First-principles data

HSE06 on r2SCAN geometries gives an O atom (bonded to 2 Ga and 1 Zn; 2.94 Å from the defect) at an O vacancy (charge +2; the missing O was bonded to 2 In and 1 Ga; nearest metals In at 2.3 Å, In at 2.5 Å, Ga at 3.0 Å, In at 3.2 Å and Ga at 3.4 Å) in amorphous form of InGaZnO<sub>4</sub> (remark: such values missed their lab check; a learned potential made the glass) a quadrupole coupling C_Q of ¹⁷O of 4.58 MHz.

r2SCAN ΔSCF on r2SCAN+rVV10 geometries gives a Mo atom (in C8H19MoN2O; bonded to 2 N and O, and to O of the surface) of the adsorbed product of the step O-Mo(NtBu)2(NMe2)* + H2O → O-Mo(NtBu)2(OH)* + HNMe2 (earlier: Mo(NtBu)2(NMe2)2 binds at O-H and loses NMe2 as HNMe2) on (101)-oriented α-cristobalite SiO<sub>2</sub> with a single-silanol surface concentration of 4.9 × 10¹⁴ cm⁻² (adsorption density 0.61 nm⁻²) (remark: not checked against measurements; the product may have lower forms; less sure for a transition metal in a compound) a core-level Mo 3d5/2 binding-energy shift (relative to Mo bonded to 4 N in gaseous Mo(NtBu)2(NMe2)2) of 1.61 eV, an initial-state part of the Mo 3d5/2 shift (relative to Mo bonded to 4 N in gaseous Mo(NtBu)2(NMe2)2) of 1.90 eV and a final-state (screening) part of the Mo 3d5/2 shift (relative to Mo bonded to 4 N in gaseous Mo(NtBu)2(NMe2)2) of -0.29 eV.